Calculated properties

Compound, Case, Theory, Remark, "ΔEB(O 1s, initial state) with respect to the pristine-film O average [eV]", Defect-induced initial-state shift in the O 1s binding energy of the same atom [eV]
amorphous In-Ga-Zn oxide (In:Ga:Zn = 3:1:1), "O atom (bonded to 4 In; 3.93 Å from the defect) at interstitial H (charge +1; as a hydroxyl; nearest metals In at 2.6 Å, In at 2.7 Å, Zn at 2.9 Å, In at 2.9 Å and In at 3.1 Å)", r2SCAN, "not checked against measurements; a learned potential made the glass; without the cell's charged background, about 0.2 eV higher per unit of positive charge; with the core hole its sign may differ", -0.01, 0.13
a-InGaZnO4 at a low density of 5.53 g/cm³, "O atom (bonded to 2 In and 2 Zn; 3.99 Å from the defect) at interstitial H (charge -1; as a hydroxyl; nearest metals Ga at 2.4 Å, In at 2.6 Å, In at 2.7 Å, Ga at 2.7 Å and Ga at 2.9 Å)", r2SCAN, "not checked against measurements; a learned potential made the glass; metals trap two of the electrons, and in HSE06 such forms are almost never as stable as charge +1; without the cell's charged background, about 0.2 eV higher per unit of positive charge; with the core hole its sign may differ", 0.04, 0.19